Bi2O5 (bismuth oxide) (space group C2/c, monoclinic), using the Sb2O5 cell parameters by HSE06 hybrid DFT → theoretical minimum direct band gap 0.706 eV